DFT results

Task: estimate the r²SCAN result for cleavage on the (0001) plane of CrSi2 (space group P6222) (C40 structure, cut between atomic planes 2.10 Å apart, with Cr and Si outermost on both sides) (remark: on a k-mesh that may miss the band edges).
Answer: theoretical Eg with the two halves rigidly pulled apart by 0.15 Å 0.53 eV, theoretical Eg with the two halves rigidly pulled apart by 0.3 Å 0.36 eV, theoretical Eg with the two halves rigidly pulled apart by 0.45 Å 0.20 eV, theoretical Eg with the two halves rigidly pulled apart by 0.6 Å 0.06 eV, theoretical Eg with the two halves rigidly pulled apart by 0.8 Å 0.00 eV and theoretical Eg with the two halves rigidly pulled apart by 1.05 Å 0.06 eV

Q: What does DD-PBE0 on HSE06 geometries give for titanium at the hafnium position paired with lanthanum at the hafnium position (Ti_{Hf}–La_{Hf}) in hafnon (HfSiO4) (charge +1, spin 1, about C1 symmetry, nucleus: Hf with 8 O at 2.04 to 2.29 Å, 8.56 Å from the atom with the most spin) (remark: the isotropic part lacks core polarization)?
A: The ¹⁷⁷Hf isotropic hyperfine parameter a_iso is -9.22 MHz and the ¹⁷⁷Hf dipolar HFC A_dip (A∥ = A_iso + 2A_dip) is -0.31 MHz.

Task: estimate the RPBE result for O incorporated interstitially at a (011) twin boundary (TB) in MnP-type NiSi (solute coverage 1.51 atoms/nm²) (remark: not checked against measurements).
Answer: lowest segregation energy relative to the same kind of site in bulk NiSi (negative if bound) -0.43 eV

Q: What does r2SCAN+rVV10 give for a top Al atom (originally bonded to 6 F) carrying 3 SCH3 (the surface has 3 F fewer) on α-AlF3(01-12) at its sixfold site (1.92 nm² cell) (remark: a state may be metastable)?
A: The Bader charge of the Al atom is 2.48 e, the net Bader charge of all ligands is -2.15 e, the outward displacement of the Al atom is 0.73 angstrom, the shortest bond distance from the Al atom to the surface is 1.80 angstrom and the number of surface bonds retained by the Al atom is 2.

Task: estimate the PBEsol on HSE06 geometries result for Ag on Hf's site in HfZrO4 (space group Pc) (polar orthorhombic phase, Hf and Zr in alternate (001) planes, charge -2, spin 1/2, about C1 symmetry, nucleus: O with 2 Zr at 2.12 to 2.19 Å, 1 Hf at 2.19 Å and 1 Ag at 2.21 Å, 2.21 Å from the atom with the most spin) (remark: the sign means little, as η is near 1).
Answer: ¹⁷O NQCC 1.41 MHz

Q: What does HSE06 on r2SCAN geometries give for an O atom (bonded to 2 In and 2 Zn; 3.54 Å from the defect) at an O vacancy holding two H (charge +2; as one H on metal and a hydroxyl; the missing O was bonded to 2 In, 1 Ga and 1 Zn; nearest metals In at 2.2 Å, Zn at 2.2 Å, In at 2.3 Å, Ga at 2.3 Å and In at 3.4 Å) in amorphous In-Ga-Zn oxide (In:Ga:Zn = 5:1:3) (remark: such values missed their lab check; a learned potential made the glass)?
A: The ¹⁷O quadrupole coupling constant (C_Q) is -2.70 MHz.

Task: estimate the DD-r2SCAN result for a hydrogen interstitial defect paired with titanium at the hafnium position (H_{i}–Ti_{Hf}) in monoclinic HfO2 (space group #14) (total spin moment of 1 μB in the 0 charge state and 0 μB in the -1 charge state, with a metastable structure in the 0 charge state) (remark: one charge is never the lowest (negative U); a lower electronic state was found; one vibration describes it poorly; the host also self-traps holes; such barriers missed their lab check, and real ones can be far lower).
Answer: classical hole capture barrier at charge -1 from the configuration coordinate diagram 0.98 eV and Eb (Marcus), hole capture, q = -1 0.31 eV

Q: What does r²SCAN give for an O vacancy near the interface of m-ZrO2(001) on a-SiO2 (depth 1.8 Å into m-ZrO2 measured from interface 2, 3 Zr neighbours) (remark: one site in one model; not converged with the cell's size; the same calculation in HSE06 missed its lab check)?
A: The +2/+1 transition energy with respect to the valence-band top of monoclinic ZrO2 is 3.45 eV.